| Compound | Symmetry | Theory | V/N [Å3/atom] |
|---|---|---|---|
| Ti3W3C5N | P63mc, No. 186 | r2SCAN | 10.1 |
| Tl2CaTe2 | P-3m1, No. 164 | r2SCAN+rVV10 | 35.2 |
| Bi4TeI | P-3m1, No. 164 | r2SCAN+rVV10 | 37.2 |
| Zn(NO3)2 (zinc nitrate) | Pa-3, No. 205 | HSE06 | 12.0 |